Computed values

According to DFT (r2SCAN), the (10-11) trigonal Sr₃ZnTa₂O₉ surface (P-3m1) (terminated by a half-occupied layer of ZnO₂ over SrO, from the bulk band edges) has a valence band maximum below the vacuum level of 5.96 eV.
At the hybrid DFT (HSE06) level, the (102) tetragonal ordered Hf₀.₅Zr₀.₅O₂ surface (P-4m2) (terminated by a half-occupied layer of O over a half-occupied layer of O and Hf, from the bulk band edges) shows a valence band maximum below the vacuum level of 9.03 eV.
According to r²SCAN+rVV10, the (010) orthorhombic Ca₂SnS₄ surface (Pnma) (terminated by a half-occupied layer of Ca over S, from the bulk band edges) has a valence band maximum below the vacuum level of 6.04 eV.
According to hybrid DFT (HSE06), the (110) triclinic C₁₂H₁₂CdN₁₂ surface (P-1) (terminated by H over H and N, from the bulk band edges) has a valence band maximum below the vacuum level of 7.08 eV.
According to hybrid DFT (HSE06), the (100) orthorhombic Zr₆O₁₁ surface (Pmm2) (terminated by ZrO₂ (out of Zr₃O₆) over Zr₃O₅, from the bulk band edges) has a valence band maximum below the vacuum level of 3.40 eV.
According to hybrid DFT (HSE06), the (0001) surface of TlTbS2 (R-3m) (ending in half a plane of Tl over S, from the bulk band edges) (remark: 4f levels left out) has a valence band maximum below the vacuum level of 4.16 eV.
At the hybrid DFT (HSE06) level, the (101) surface of Cs2TeO4 (Pnma) (ending in 2 O over Cs, from the bulk band edges) shows a valence band maximum below the vacuum level of 7.21 eV.
According to hybrid DFT (HSE06), the (110) orthorhombic Cs₂LiVO₄ surface (Cmc2₁) (terminated by Cs over O and O, from the bulk band edges) has a valence band maximum below the vacuum level of 5.73 eV.
According to hybrid DFT (HSE06), a (100)-oriented surface of tetragonal K₃O(NO₂) (I4cm) (terminated by K over O, from the bulk band edges) has a valence band maximum below the vacuum level of 2.41 eV.
At the hybrid DFT (HSE06) level, the (101) tetragonal MnF₄ surface (I4₁/a) (terminated by 2 F (out of 3 F) over F, F (out of 3 F) and Mn, from the bulk band edges) shows a valence band maximum below the vacuum level of 11.87 eV.
At the r²SCAN+rVV10 level, the (110) orthorhombic CsCuBr₃ surface (C222₁) (terminated by Cs over Br, from the bulk band edges) shows a valence band maximum below the vacuum level of 5.46 eV.
At the hybrid DFT (HSE06) level, the (110) monoclinic Cu₃PSe₃S surface (Cm) (terminated by a half-occupied layer of Cu over Se, Cu and S, from the bulk band edges) shows a valence band maximum below the vacuum level of 5.07 eV.